Calculated properties

Compound, Symmetry, System, Method, Remark, Result
WTiSi2 (tungsten titanium silicide), "Pmn21, No. 31", -, DFT-r2SCAN, -, DOS near EF (about ±0.2 eV) 0.408 states/eV per atom
intermetallic Ca3Mg2Zn2, -, "(100) slab, about 11 Å thick (on the ordered crystal's own axes)", vdW-DF3-opt2, -, DOS near EF (about ±0.2 eV) 0.877 states/eV per atom
intermetallic PtAuSn4, "P4/mmm, No. 123", "(101) face, 3.8 Å film", N12, doubtful, DOS near EF (about ±0.2 eV) 0.656 states/eV per atom
intermetallic MgPtPdAl, "F-43m, No. 216", "(110) face, 8.7 Å film", DFT-r2SCAN, -, DOS near EF (about ±0.2 eV) 0.342 states/eV per atom
Sc3CAs, "Cmcm, No. 63", "(100) face, 7.1 Å film", vdW-DF2, -, DOS near EF (about ±0.2 eV) 0.948 states/eV per atom
TaSn2, P6222, "(11-20) surface, 11.6 Å film", OFR2, -, DOS near EF (about ±0.2 eV) 0.586 states/eV per atom
intermetallic Au2InSn, -, "(11-20) slab, about 8 Å thick (on the ordered crystal's own axes), with Ag for the outermost In", DFT-HSE06, -, DOS near EF (about ±0.2 eV) 0.314 states/eV per atom
intermetallic ScNiAl2, "Cmcm, No. 63", "(001) face, 10.0 Å film", DFT-PBEsol, -, DOS near EF (about ±0.2 eV) 0.655 states/eV per atom
TaRu3Si2, P4/mmm, "(101) surface, 11.1 Å film", EV93, -, DOS near EF (about ±0.2 eV) 0.506 states/eV per atom
intermetallic Mn5FeCo6, "Cmmm, No. 65", "(010) face, 11.9 Å film", DFT-PBEsol, -, DOS near EF (about ±0.2 eV) 1.023 states/eV per atom; spin polarization P close to the Fermi level 43.18 %; maximum local spin moment 3.226 Bohr magnetons
Pd5BiSe2, I4/mmm, "sheet, 3 layers", r2SCAN+D3(BJ), -, DOS near EF (about ±0.2 eV) 0.532 states/eV per atom
intermetallic La8PdSn2, -, "(001) slab, about 13 Å thick (on the ordered crystal's own axes)", DFT-PBEsol, -, DOS near EF (about ±0.2 eV) 1.117 states/eV per atom